Calculated properties

[r2SCAN+rVV10] single Co adatom on Si(100)-(2×1), with one NH2 and one H on each dimer, and every NH2 on the same side of the row, including reactions with the surface (remark: this method missed its lab check; an atom lies within the surface; it reacts with the surface, and a lower structure may well be missing): adatom binding energy Eb, free-atom reference (positive = bound) = 3.73 eV